Simulation summary

1. La₆Co₂Pt (P-31m): r2SCAN+rVV10 partial DOS of La 5d states at EF per eV and La atom 0.97, partial DOS of La 4f states at EF per eV and La atom 0.078, partial DOS of Co 3d states at EF per eV and Co atom 0.23, partial DOS of Pt 5d states at EF per eV and Pt atom 0.053
2. Mn₆FeCo₅ (Immm): DFT-r2SCAN C11 325 GPa, C12 116 GPa, C13 72.7 GPa, C22 267 GPa, C23 123 GPa, C33 325 GPa
3. FePaV₂O₈ (Cm): r2SCAN+U shifted to the HSE06 gap long-wavelength refractive index 2.16, high-frequency dielectric constant 4.64, 589 nm refractive index 2.29, zero-frequency electronic birefringence Δn(0) 0.202, birefringence at 589 nm 0.211, E_onset (direct absorption, α = 1/μm) 2.01 eV
4. Y2BiF11 (Ibam): DFT-r2SCAN CBM effective mass 1.20 m_e
5. Cs₂TiBr₄Cl₂ (C2/m): DFT-HSE06 calculated band-gap energy 2.75 eV
6. Rb₂Na₂HgAs₂ (R-3m): r2SCAN+rVV10 m* of holes parallel to the (001) plane 2.6 m_e, effective mass of holes in the c direction 1.6 m_e
7. Mg₃Ni₂AuIn₃ (P-62m): DFT-r2SCAN number of 5p electrons per indium atom in filled states 2.8, DOS-weighted average of E − EF over occupied In 5p states -3.22 eV
8. ThIr₂ (Fd-3m): DFT-r2SCAN bulk modulus B 217 GPa
9. CaFeIrP2 (I-4m2): DFT-r2SCAN logarithmic volume derivative of the magnetic moment 1.17, bulk modulus under hydrostatic loading 74.8 GPa
10. VSb(SeO₃)₄ (P2₁/c): DFT-r2SCAN G-modulus 29.5 GPa, E 72.1 GPa, lateral contraction ratio ν 0.22, D_calc 4.28 g/cc, bulk modulus under hydrostatic loading 43.3 GPa, universal anisotropy index A^U 1.6; vs lab value: VSb(SeO3)4 (Pa-3): density = 4.365 g/cm³ (X-ray diffraction)
11. IrNb₃S₈ (C2/c): r2SCAN+rVV10 ħω_p 2.05 eV, RMS Fermi velocity 3.11 ×10⁵ m/s, product of resistivity and mean free path 37.5 ×10⁻¹⁶ Ω m², minimum plasma frequency 0.74 eV, ħω_p (max) 2.57 eV, best-axis ρλ 25.4 ×10⁻¹⁶ Ω m²
12. NaCo2As3O10 (P-1): r2SCAN+U Vzz(Na) 1.32 ×10²¹ V/m², Na-site field-gradient asymmetry parameter 0.88, abs(CQ) for Na 3.33 MHz, highest Na NQR frequency 1.87 MHz
13. Rh₂Bi₃ (R-3c): DFT-r2SCAN hyperbolic bandwidth 0.00 eV, mean ε2 over 800–2500 nm (interband only, no Drude term) 49
14. Y₂NiPd (Pmc2₁): DFT-r2SCAN Ni–Pd nearest-neighbor distance 2.72 angstrom, Y–Ni nearest-neighbor distance 2.88 angstrom, Y–Pd nearest-neighbor distance 2.91 angstrom
15. Mn₂NbS₆ (C2/m): r2SCAN+rVV10 C11 39.4 GPa, C12 19.9 GPa, C13 43.7 GPa, C22 148 GPa, C23 21.7 GPa, C33 68.5 GPa
16. Pd₃PtB (Imma): DFT-r2SCAN ħω_p 5.05 eV, RMS Fermi velocity 6.41 ×10⁵ m/s, product of resistivity and mean free path 12.8 ×10⁻¹⁶ Ω m², minimum plasma frequency 4.92 eV, ħω_p (max) 5.30 eV, best-axis ρλ 11.3 ×10⁻¹⁶ Ω m²